Formula; Symmetry; Theory; Remark; Result; measured
GaCuSTe; #9; PET-MAD-S 1.6 (machine-learned potential); -; "shear modulus (Hill average) 29.34 GPa; Young's modulus (Hill average) 76.30 GPa; Poisson's ratio (Hill average) 0.300; longitudinal speed of sound in a polycrystal 4.375 km/s; transverse speed of sound in a polycrystal 2.338 km/s; elastic Debye temperature 274.8 K"; -
CH4N2Te; #14; rVV10; -; "shear modulus (Hill average) 3.25 GPa; Young's modulus (Hill average) 9.01 GPa; Poisson's ratio (Hill average) 0.384"; -
ordered InGaS0.5Te2.5; #8; PET-OMAD-S (machine-learned potential); -; "shear modulus (Hill average) 16.17 GPa; Young's modulus (Hill average) 39.61 GPa; Poisson's ratio (Hill average) 0.225; longitudinal speed of sound in a polycrystal 2.862 km/s; transverse speed of sound in a polycrystal 1.705 km/s; elastic Debye temperature 178.8 K"; -
CdPb3SeTe3; #8; GFN1-xTB (tight binding); -; "shear modulus (Hill average) 28.65 GPa; Young's modulus (Hill average) 75.92 GPa; Poisson's ratio (Hill average) 0.325; longitudinal speed of sound in a polycrystal 3.573 km/s; transverse speed of sound in a polycrystal 1.819 km/s; elastic Debye temperature 198.3 K"; -
Sc4GaC2Bi; P-6m2; PET-OMat-S (machine-learned potential); -; "shear modulus (Hill average) 57.79 GPa; Young's modulus (Hill average) 141.8 GPa; elastic constant C11 184.4 GPa; elastic constant C12 61.23 GPa; elastic constant C13 29.79 GPa; elastic constant C33 172.3 GPa"; -
SnCo2Zr2; #127; MACE-MPA-0 (machine-learned potential); -; "shear modulus (Hill average) 48.38 GPa; Young's modulus (Hill average) 129.8 GPa; elastic constant C11 192.6 GPa; elastic constant C12 114.0 GPa; elastic constant C13 111.4 GPa; elastic constant C33 170.4 GPa"; -
Au8Mg; #139; MACE-MPA-0 (machine-learned potential); -; "shear modulus (Hill average) 21.16 GPa; Young's modulus (Hill average) 60.03 GPa; elastic constant C11 152.6 GPa; elastic constant C12 100.5 GPa; elastic constant C13 113.8 GPa; elastic constant C33 140.2 GPa"; -
ScSiSe3; P-31m; PET-OMAD-S+D3(BJ) (machine-learned potential); -; "shear modulus (Hill average) 27.38 GPa; Young's modulus (Hill average) 67.35 GPa; elastic constant C11 113.6 GPa; elastic constant C12 25.15 GPa; elastic constant C13 15.91 GPa; elastic constant C33 56.20 GPa"; -
WTiRb2N4; #82; PBEsol; doubtful: the cell is unstable against strain in DFT; "shear modulus (Hill average) 10.68 GPa; Young's modulus (Hill average) 30.14 GPa; elastic constant C11 113.7 GPa; elastic constant C12 20.06 GPa; elastic constant C13 40.81 GPa; elastic constant C33 79.47 GPa"; -
CdLiSeH; #166; PET-OMat-S (machine-learned potential); -; "shear modulus (Hill average) 8.65 GPa; Young's modulus (Hill average) 23.32 GPa; elastic constant C11 42.69 GPa; elastic constant C12 29.18 GPa; elastic constant C13 17.19 GPa; elastic constant C33 28.35 GPa"; -
Ba7GaBi2O2; I4/mmm; MACE-MPA-0 (machine-learned potential); -; "shear modulus (Hill average) 15.58 GPa; Young's modulus (Hill average) 39.94 GPa; elastic constant C11 55.61 GPa; elastic constant C12 19.19 GPa; elastic constant C13 18.80 GPa; elastic constant C33 49.87 GPa"; -
ZrCoO3; #148; MACE-MPA-0 (machine-learned potential); -; "shear modulus (Hill average) 57.67 GPa; Young's modulus (Hill average) 154.2 GPa; elastic constant C11 261.5 GPa; elastic constant C12 145.4 GPa; elastic constant C13 102.1 GPa; elastic constant C33 214.1 GPa"; -
CuAgPdO4; #74; MACE-MPA-0 (machine-learned potential); -; "shear modulus (Hill average) 19.94 GPa; Young's modulus (Hill average) 55.74 GPa; Poisson's ratio (Hill average) 0.397; longitudinal speed of sound in a polycrystal 4.234 km/s; transverse speed of sound in a polycrystal 1.747 km/s; elastic Debye temperature 254.2 K"; -
Cu3Ag2Sn; Amm2; PET-OMAD-S (machine-learned potential); -; "shear modulus (Hill average) 32.51 GPa; Young's modulus (Hill average) 89.12 GPa; Poisson's ratio (Hill average) 0.371; longitudinal speed of sound in a polycrystal 4.022 km/s; transverse speed of sound in a polycrystal 1.824 km/s; elastic Debye temperature 249.0 K"; -
gallium antimonide (GaSb); -; PET-MAD-S 1.6 (machine-learned potential); -; "shear modulus (Hill average) 28.52 GPa; Young's modulus (Hill average) 71.58 GPa; energy relative to the wurtzite structure -11.87 meV/atom; Poisson's ratio (Hill average) 0.255; Vickers hardness (empirical estimate) 4.307 GPa; longitudinal speed of sound in a polycrystal 3.970 km/s"; shear modulus 34 GPa (polycrystal, 298 K), Young's modulus 85 GPa (polycrystal, 298 K), Poisson's ratio 0.31 (zincblende), Knoop hardness 450 kgf/mm² (25 g load, orientation-dependent), longitudinal speed of sound 4.26 km/s (298 K)
BaSn3S4; Cmmm; r2SCAN; -; "shear modulus (Hill average) 26.81 GPa; Young's modulus (Hill average) 69.05 GPa; Poisson's ratio (Hill average) 0.288; longitudinal speed of sound in a polycrystal 4.326 km/s; transverse speed of sound in a polycrystal 2.362 km/s"; -